DFT results

TaTi$_{2}$W$_{6}$ (space group C2/m)
functional: DFT-PBEsol
calculated band gap: 0.0 eV

Bi$_{2}$CaO$_{6}$ (space group P-31m), +0.5% biaxial strain in the (10-10) plane
functional: mBJ
mean electron mass: 0.57 m_e